First-principles data

CrSn2O4(PO4)2 (112) in P-1, no. 2 by r²SCAN+rVV10 → ionization energy (IE) calculated with a semilocal XC functional 8.43 eV, electron affinity χ from a semilocal functional 6.00 eV
BaCo2F6 in Fm-3m, no. 225 by DFT-HSE06 → V/N 14.9 Å^3/atom
Pt2GaSi (011) in P21/m, no. 11 by DFT-r2SCAN → workfunction 4.55 eV
Cs2Zr9Ir12Al5Sb2 in P-4m2, no. 115 by DFT-r2SCAN → calculated density 10.35 g cm⁻³, energy relative to the most stable decomposition products 107 meV atom⁻¹, cohesive energy E_c 6.24 eV per atom, N(E_F) 0.44 per eV per atom